Computed values

Crystal	Space group	Functional	Remark	Energy relative to the composition-weighted average of WO3 and WS3 in their Pm-3m forms [meV/atom]
WSO2	No. 123	r2SCAN	doubtful: the cell and its end members may not have kept one structure	5.712
WS2O	No. 123	r2SCAN	doubtful: the cell and its end members may not have kept one structure	-4.425